[PBEsol+DMFT at 600 K with a fixed double counting, paramagnetic] CuMnTi2 (space group Fm-3m), double counting: fixed, kelvin: 600: paramagnet's gap by DMFT = 0.0 eV, mass enhancement by DMFT = 1.2, electronic heat capacity coefficient γ by DMFT, per formula unit = 10.7 mJ/(mol K²), paramagnet's largest lasting local moment along one axis by DMFT = 0.2 μB, largest instantaneous local moment along one axis by DMFT = 1.86 μB
[PBEsol+DMFT at 600 K with no U on the anions, paramagnetic] K2NiF5 (space group P4/mmm), double counting: following, kelvin: 600: paramagnet's gap by DMFT = 0.0 eV, mass enhancement by DMFT = 2.9, electronic heat capacity coefficient γ by DMFT, per formula unit = 9.9 mJ/(mol K²), paramagnet's largest lasting local moment along one axis by DMFT = 0.8 μB, largest instantaneous local moment along one axis by DMFT = 1.36 μB
[PBEsol+DMFT at 1200 K with a fixed double counting, paramagnetic] Fe5Zr (space group F-43m), double counting: fixed, kelvin: 1200: paramagnet's gap by DMFT = 0.0 eV, paramagnet's largest lasting local moment along one axis by DMFT = 2.5 μB, largest instantaneous local moment along one axis by DMFT = 2.75 μB
[PBEsol+DMFT at 600 K, paramagnetic] LiCu3O4 (space group Cmmm), double counting: following, kelvin: 600: paramagnet's gap by DMFT = 0.0 eV, mass enhancement by DMFT = 5.1, electronic heat capacity coefficient γ by DMFT, per formula unit = 36.1 mJ/(mol K²), paramagnet's largest lasting local moment along one axis by DMFT = 0.6 μB, largest instantaneous local moment along one axis by DMFT = 0.93 μB
[PBEsol+DMFT at 600 K, paramagnetic] hollandite-type Cr4KO8, double counting: following, kelvin: 600: paramagnet's gap by DMFT = 0.0 eV, paramagnet's largest lasting local moment along one axis by DMFT = 2.2 μB, largest instantaneous local moment along one axis by DMFT = 2.52 μB
[PBEsol+DMFT at 600 K with a fixed double counting, paramagnetic] C15 Fe2Hf (space group Fd-3m), double counting: fixed, kelvin: 600: paramagnet's gap by DMFT = 0.0 eV, mass enhancement by DMFT = 2.1, electronic heat capacity coefficient γ by DMFT, per formula unit = 33.6 mJ/(mol K²), paramagnet's largest lasting local moment along one axis by DMFT = 0.9 μB, largest instantaneous local moment along one axis by DMFT = 2.02 μB
[PBEsol+DMFT at 600 K with a fixed double counting, paramagnetic] MnNa2P (space group P4/nmm), double counting: fixed, kelvin: 600: paramagnet's gap by DMFT = 0.0 eV, paramagnet's largest lasting local moment along one axis by DMFT = 3.4 μB, largest instantaneous local moment along one axis by DMFT = 3.62 μB
[PBEsol+DMFT at 600 K, paramagnetic] NaCu3V4O12 (space group Im-3), double counting: following, kelvin: 600: paramagnet's gap by DMFT = 0.0 eV, mass enhancement by DMFT = 2.9, electronic heat capacity coefficient γ by DMFT, per formula unit = 89.1 mJ/(mol K²), paramagnet's largest lasting local moment along one axis by DMFT = 0.6 μB, largest instantaneous local moment along one axis by DMFT = 1.54 μB
[PBEsol+DMFT at 600 K with U = 6.9 eV and a fixed double counting, paramagnetic] Ni7Co9H4 (space group R3m), u: 6.9, double counting: fixed, kelvin: 600: paramagnet's gap by DMFT = 0.0 eV, mass enhancement by DMFT = 2.09, electronic heat capacity coefficient γ by DMFT, per formula unit = 201.6 mJ/(mol K²), paramagnet's largest lasting local moment along one axis by DMFT = 0.87 μB, largest instantaneous local moment along one axis by DMFT = 1.66 μB
[PBEsol+DMFT at 600 K with a fixed double counting, paramagnetic] Al5CuMn (space group Cmc2_1), double counting: fixed, kelvin: 600: paramagnet's gap by DMFT = 0.0 eV, mass enhancement by DMFT = 1.6, electronic heat capacity coefficient γ by DMFT, per formula unit = 24.8 mJ/(mol K²), paramagnet's largest lasting local moment along one axis by DMFT = 0.8 μB, largest instantaneous local moment along one axis by DMFT = 2.03 μB
[PBEsol+DMFT at 600 K with J = 0.35 eV, paramagnetic] calcite-type CrBO3, j: 0.35, double counting: following, kelvin: 600: paramagnet's gap by DMFT = 2.6 eV, paramagnet's largest lasting local moment along one axis by DMFT = 2.9 μB, largest instantaneous local moment along one axis by DMFT = 3.02 μB
[PBEsol+DMFT at 600 K, paramagnetic] SnCo4BaO7 (space group I-4), double counting: following, kelvin: 600: paramagnet's gap by DMFT = 2.1 eV, paramagnet's largest lasting local moment along one axis by DMFT = 2.8 μB, largest instantaneous local moment along one axis by DMFT = 2.85 μB
[PBEsol+DMFT at 600 K with a fixed double counting, paramagnetic] Ni16Cr6Si7 (space group Fm-3m), double counting: fixed, kelvin: 600: paramagnet's gap by DMFT = 0.0 eV, paramagnet's largest lasting local moment along one axis by DMFT = 4.0 μB, largest instantaneous local moment along one axis by DMFT = 4.13 μB
[PBEsol+DMFT at 600 K, paramagnetic] AuFe2F3 (space group C2), double counting: following, kelvin: 600: paramagnet's gap by DMFT = 2.0 eV, paramagnet's largest lasting local moment along one axis by DMFT = 3.9 μB, largest instantaneous local moment along one axis by DMFT = 3.89 μB
[PBEsol+DMFT at 600 K with a fixed double counting, paramagnetic] CoBa3N3 (space group P6_3/m), double counting: fixed, kelvin: 600: paramagnet's gap by DMFT = 0.0 eV, mass enhancement by DMFT = 2.7, electronic heat capacity coefficient γ by DMFT, per formula unit = 49.5 mJ/(mol K²), paramagnet's largest lasting local moment along one axis by DMFT = 1.3 μB, largest instantaneous local moment along one axis by DMFT = 1.82 μB
[PBEsol+DMFT at 600 K with a fixed double counting, paramagnetic] β-TiFeH (space group Pmma), double counting: fixed, kelvin: 600: paramagnet's gap by DMFT = 0.0 eV, mass enhancement by DMFT = 1.8, electronic heat capacity coefficient γ by DMFT, per formula unit = 9.6 mJ/(mol K²), paramagnet's largest lasting local moment along one axis by DMFT = 0.6 μB, largest instantaneous local moment along one axis by DMFT = 1.78 μB
[PBEsol+DMFT at 600 K with a fixed double counting, paramagnetic] AlCo3Y2 (space group P6_3/mmc), double counting: fixed, kelvin: 600: paramagnet's gap by DMFT = 0.0 eV, mass enhancement by DMFT = 1.7, electronic heat capacity coefficient γ by DMFT, per formula unit = 34.5 mJ/(mol K²), paramagnet's largest lasting local moment along one axis by DMFT = 0.5 μB, largest instantaneous local moment along one axis by DMFT = 1.53 μB
[PBEsol+DMFT at 600 K with a fixed double counting, paramagnetic] daubréelite (Cr2FeS4), double counting: fixed, kelvin: 600: paramagnet's gap by DMFT = 0.0 eV, paramagnet's largest lasting local moment along one axis by DMFT = 3.2 μB, largest instantaneous local moment along one axis by DMFT = 3.32 μB
[PBEsol+DMFT at 600 K with U = 7.1 eV and a fixed double counting, paramagnetic] Mn3B10 (space group C2/m), u: 7.1, double counting: fixed, kelvin: 600: paramagnet's gap by DMFT = 0.0 eV, mass enhancement by DMFT = 1.8, electronic heat capacity coefficient γ by DMFT, per formula unit = 18.4 mJ/(mol K²), paramagnet's largest lasting local moment along one axis by DMFT = 0.5 μB, largest instantaneous local moment along one axis by DMFT = 1.84 μB
[PBEsol+DMFT at 600 K, paramagnetic] Fe2OCl4·4H2O (space group P-42m), double counting: following, kelvin: 600: paramagnet's gap by DMFT = 4.0 eV, paramagnet's largest lasting local moment along one axis by DMFT = 4.7 μB, largest instantaneous local moment along one axis by DMFT = 4.72 μB
[PBEsol+DMFT at 1200 K, paramagnetic] NiK4P2 (space group R-3m), double counting: following, kelvin: 1200: paramagnet's gap by DMFT = 0.0 eV, paramagnet's largest lasting local moment along one axis by DMFT = 0.9 μB, largest instantaneous local moment along one axis by DMFT = 1.12 μB
[PBEsol+DMFT at 600 K with a fixed double counting, paramagnetic] Ni2VScH6 (space group Amm2): paramagnet's gap by DMFT = 0.0 eV, mass enhancement by DMFT = 1.6, electronic heat capacity coefficient γ by DMFT, per formula unit = 12.7 mJ/(mol K²), largest instantaneous local moment along one axis by DMFT = 2.03 μB, paramagnet's largest lasting local moment along one axis by DMFT = 0.7 μB
[PBEsol+DMFT at 600 K with a fixed double counting, paramagnetic] SnNi4Co3 (space group Fmmm), double counting: fixed, kelvin: 600: paramagnet's gap by DMFT = 0.0 eV, mass enhancement by DMFT = 2.8, electronic heat capacity coefficient γ by DMFT, per formula unit = 155.6 mJ/(mol K²), paramagnet's largest lasting local moment along one axis by DMFT = 1.4 μB, largest instantaneous local moment along one axis by DMFT = 1.80 μB
[PBEsol+DMFT at 600 K with J = 0.2 eV and a fixed double counting, paramagnetic] Zr4NiS8 (space group C2/m), j: 0.2, double counting: fixed, kelvin: 600: paramagnet's gap by DMFT = 0.0 eV, mass enhancement by DMFT = 2.2, electronic heat capacity coefficient γ by DMFT, per formula unit = 15.3 mJ/(mol K²), paramagnet's largest lasting local moment along one axis by DMFT = 0.5 μB, largest instantaneous local moment along one axis by DMFT = 1.02 μB